Computed values

PBEsol+DMFT predicts that Ta4Co3Ir3Al6 (space group Fmm2) (Fmm2 order with 75% unlike pairs) has a maximum long-time d-shell magnetic moment in the paramagnetic phase of 0.563 μ_B, a highest instantaneous on-site magnetic moment of the d electrons of 1.550 μ_B and a ratio of the quasiparticle effective mass to the band mass of 1.328. BLYP gives Ru3Ir3Co (space group Cm) (spins parallel) a density of states within about 0.4 eV of the Fermi energy of 1.191 states/eV per atom, a DOS spin polarization near E$_{F}$ of -9.58 % and a maximum atom-resolved spin moment of 1.658 μ_B.